Calculated properties

## AlTiLaGe2 (I-4m2, no. 119), neutral Al antisite on the La site (Al_{La}), relative to the pure elements, supercell of 25 atoms
r²SCAN results
E_f: 4.02 eV

## ZnBe2BaB2O6F2 (P-3, no. 147), neutral Zn antisite on the Be site (Zn_{Be}), relative to the pure elements, supercell of 42 atoms
r²SCAN results
E_f: 3.61 eV

## ZnRh2Hf (P4/mmm, no. 123), neutral C interstitial (C_{i}), relative to the pure elements, supercell of 32 atoms
PET-OMAD-S (machine-learned potential) results
E_f: 2.81 eV

## Al3Ga2InSb6 (Pm, no. 6), neutral Ga antisite on the Al site (Ga_{Al}) (site 3 of 3), relative to the pure elements, supercell of 48 atoms
HSE results
remark: doubtful: it includes the strain energy of another functional's geometry
E_f: 0.10 eV